crystal	space group	system	method	strain-induced change in total energy [meV per atom]	half-trace of the in-plane stress tensor (compression negative) [GPa]
Pt3Au2	P-3m1	+3% biaxial strain in the (11-20) plane, other dimensions held	PET-OMAD-S (machine-learned potential)	39.45	12.23